Computed values

RbMg4Mn6O15 (Im-3m), (110) surface, ending in RbMg2O3 over 2 Mn and, on the other side, ending in 2 Mn over 4 O / r²SCAN / surface energy averaged over both terminations 1.35 J/m² / average of the principal surface stresses (mean of both faces, tension positive) 0.1 N/m
calcium scandium tantalum oxide Ca₂ScTaO₆ (P2₁/m), (010)-oriented surface, top layer Ca₂O₂, then 2 O, from the bulk band edges / r²SCAN / E_vac − E_CBM 0.64 eV
K4HgAs2 (R-3m), neutral As vacancy, As-rich / r2SCAN+rVV10 / defect formation energy (no ionic relaxation) 2.44 eV
zinc-blende AlAs (F-43m), O on As's site next to O on As's site / HSE06 (remark: the host may rearrange around O_As–O_As(0); the host may rearrange around O_As–O_As(-2)) / (0/2-) charge transition level above the VBM 2.06 eV / (0/2-) charge transition level below the CBM 0.03 eV
Y5AgTe4 (I4/m), (101) surface, ending in half a plane of Y over Te and Y / r2SCAN+rVV10 / shift of the outer Y atoms toward the vacuum, relative to the slab midplane -0.53 angstrom
orthorhombic GeS2 (Fdd2), S on Ge's site, site 16b at 0.12 0.11 0.27, in the growth that favours it most / r2SCAN+rVV10 with HSE06 band edges (remark: further charges may be stable) / defect formation energy at the valence band maximum (q = +2) -0.39 eV / defect formation energy at the valence band maximum (q = +1) 0.91 eV / defect formation energy at the valence band maximum (q = 0) 2.14 eV / defect formation energy at the valence band maximum (q = -1) 4.34 eV / defect formation energy at the valence band maximum (q = -2) 6.82 eV
YCr4Al8 (I4/mmm), (101) surface, ending in YCr2Al2 over Al / r²SCAN / workfunction 3.89 eV
gallium sesquisulfide (C2/m) / r2SCAN+rVV10 / electron affinity E_EA of the free-standing monolayer 4.19 eV / monolayer thickness between outermost atomic centers 6.36 angstrom / basal spacing of the crystal 9.09 angstrom / nearest atom-pair distance across the interlayer gap 3.62 angstrom
Sr2Zn2As3 (C2/m), O on As's site, site 4i at 0.35 0 0.71, in the growth that favours it most / r2SCAN with HSE06 band edges (remark: further charges may be stable) / defect formation enthalpy with the Fermi energy at midgap 2.17 eV
holmium orthoarsenate (I4₁/amd), Vac_Ho defect / r2SCAN with HSE06 band edges (remark: further charges may be stable) / spectral width of the emission at T = 300 K (e⁻ capture, initial q = -2) 0.76 eV
alpha-arsenic(III) telluride, Vac_As defect, 4i site at (0.12, 0, 0.44), under the growth conditions most favorable for the defect / r2SCAN+rVV10 with HSE06 band edges (remark: From another starting structure this defect rearranged the whole cell, so a lower form exists, its energies are upper limits, and its levels may be wrong) / defect formation energy at the valence band maximum (q = +3) 0.57 eV / defect formation energy at the valence band maximum (q = +1) 0.46 eV / defect formation energy at the valence band maximum (q = -1) 1.44 eV / defect formation energy at the valence band maximum (q = -2) 1.87 eV / defect formation energy at the valence band maximum (q = -3) 2.05 eV
α-platinum(IV) oxide (P6₃mc), Cl_O defect, on the 2b lattice site, (x, y, z) = (1/3, 2/3, 0.39) / DD-RSH-CAM / (+/0) charge transition level above the VBM 2.22 eV / donor ionization energy (+/0) 1.36 eV / acceptor ionization energy (0/-) 3.51 eV / (0/-) charge transition level below the CBM 0.06 eV
Ti4P3 (I-43d), (110) surface, ending in half a plane of Ti over TiP / r²SCAN / workfunction 3.08 eV
α-quartz silicon dioxide, boron diffusing interstitially, +3 charge state / r²SCAN (remark: this method missed its lab check) / ΔE_m ([0 0 1] direction) 0.69 eV
Sc2Se3 (Fddd), interstitial Li, in the growth that favours it most / r2SCAN with HSE06 band edges / defect formation energy at the valence band maximum (q = +1) -1.45 eV / defect formation energy at the valence band maximum (q = 0) -0.01 eV
Zr-Mo compound Zr₅Mo (C2/m), (001)-oriented surface, top layer half a plane of Zr, then Zr and Zr / r²SCAN / mean of the two principal surface stresses (tension positive) 1.1 N/m